La$_8$RhAl$_2$ [Immm] by DFT-r2SCAN => electrons per atom (filled shells, La 5d) 2.3, band centre from the Fermi level (filled shells, La 5d) -1.33 eV, electrons per atom (filled shells, La 4f) 0.1, band centre from the Fermi level (filled shells, La 4f) -1.07 eV, electrons per atom (filled shells, Rh 4d) 8.2, band centre from the Fermi level (filled shells, Rh 4d) -2.71 eV
SnRuSbO6 [P42nm] by DFT-r2SCAN => electrons per atom (filled shells, Sn 5s) 0.6, band centre from the valence band top (filled shells, Sn 5s) -8.77 eV, electrons per atom (filled shells, Sn 5p) 0.9, band centre from the valence band top (filled shells, Sn 5p) -6.52 eV, electrons per atom (filled shells, Ru 4d) 6.2, band centre from the valence band top (filled shells, Ru 4d) -2.62 eV
orthorhombic Cu$_{10}$LaSc [Pmmm] by DFT-r2SCAN => electrons per atom (filled shells, La 5d) 2.5, band centre from the Fermi level (filled shells, La 5d) -2.86 eV, electrons per atom (filled shells, La 4f) 0.2, band centre from the Fermi level (filled shells, La 4f) -2.48 eV, electrons per atom (filled shells, Sc 3d) 1.8, band centre from the Fermi level (filled shells, Sc 3d) -2.36 eV
Rb2MnI2Cl4 [I4/mmm] by r²SCAN+U+rVV10 => electrons per atom (filled shells, Rb 4p) 6.0, band centre from the valence band top (filled shells, Rb 4p) -10.11 eV, electrons per atom (filled shells, Mn 3d) 5.1, band centre from the valence band top (filled shells, Mn 3d) -4.30 eV, electrons per atom (filled shells, I 5p) 5.3, band centre from the valence band top (filled shells, I 5p) -1.38 eV
C14H17NO5 [P21] by r²SCAN+rVV10 => electrons per atom (filled shells, N 2p) 1.9, band centre from the valence band top (filled shells, N 2p) -7.92 eV
Re2O5(SO4)2 [Pbcm] by r²SCAN+rVV10 => electrons per atom (filled shells, Re 5d) 3.9, band centre from the valence band top (filled shells, Re 5d) -4.97 eV, electrons per atom (filled shells, S 3p) 1.3, band centre from the valence band top (filled shells, S 3p) -6.07 eV, electrons per atom (filled shells, O 2p) 4.7, band centre from the valence band top (filled shells, O 2p) -2.87 eV
Ti$_2$VGa [P4$_2$/mmc] by DFT-r2SCAN => electrons per atom (filled shells, Ti 3d) 2.9, band centre from the Fermi level (filled shells, Ti 3d) -1.36 eV, electrons per atom (filled shells, V 3d) 3.9, band centre from the Fermi level (filled shells, V 3d) -1.39 eV, electrons per atom (filled shells, Ga 4s) 1.2, band centre from the Fermi level (filled shells, Ga 4s) -7.05 eV
BaIrP [Cmce] by DFT-r2SCAN => electrons per atom (filled shells, Ba 5p) 6.0, band centre from the Fermi level (filled shells, Ba 5p) -13.91 eV, electrons per atom (filled shells, Ir 5d) 8.2, band centre from the Fermi level (filled shells, Ir 5d) -3.27 eV, electrons per atom (filled shells, P 3p) 3.9, band centre from the Fermi level (filled shells, P 3p) -4.22 eV
CsRb$_2$Ca$_2$F$_7$ [I4/mmm] by DFT-r2SCAN => electrons per atom (filled shells, Cs 5p) 5.9, band centre from the valence band top (filled shells, Cs 5p) -4.68 eV, electrons per atom (filled shells, Rb 4p) 6.0, band centre from the valence band top (filled shells, Rb 4p) -7.18 eV, electrons per atom (filled shells, F 2p) 5.8, band centre from the valence band top (filled shells, F 2p) -0.78 eV
CaZn$_2$Al$_6$ [P4/mmm] by DFT-r2SCAN => electrons per atom (filled shells, Zn 3d) 9.9, band centre from the Fermi level (filled shells, Zn 3d) -7.74 eV, electrons per atom (filled shells, Al 3p) 2.3, band centre from the Fermi level (filled shells, Al 3p) -3.96 eV
Y6NiSi2S14 [P3] by DFT-r2SCAN => electrons per atom (filled shells, Y 4d) 1.7, electrons per atom (filled shells, Ni 3d) 8.5, band centre from the valence band top (filled shells, Ni 3d) -2.18 eV, electrons per atom (filled shells, Si 3p) 2.2, electrons per atom (filled shells, S 3p) 4.7, band centre from the valence band top (filled shells, S 3p) -2.61 eV
InMo$_3$Te$_3$ [P6$_3$/m] by r²SCAN+rVV10 => electrons per atom (filled shells, In 5s) 1.9, band centre from the Fermi level (filled shells, In 5s) -4.26 eV, electrons per atom (filled shells, In 5p) 1.1, electrons per atom (filled shells, Mo 4d) 5.2, band centre from the Fermi level (filled shells, Mo 4d) -3.06 eV, electrons per atom (filled shells, Te 5s) 1.7